{"compound": "silylated SiO2 (α-cristobalite, (101) face) with 2.4 –OSi(CH₃)₃ and 2.4 residual OH per nm²", "system": "surface C atom (bonded to 3 H, and to N of the adsorbate; 0.4 Å below the adsorbate-free surface's top heavy atom) beside reacted N2O (turned into CH3N2O (with CH3 from the slab, on Si)), coverage 0.61 per nm²", "method": "r²SCAN+rVV10", "remark": "one of several forms of this termination; other products may be lower", "bond length d(C-H) [angstrom]": 1.09, "carbon–nitrogen bond distance to the adsorbate [angstrom]": 1.46}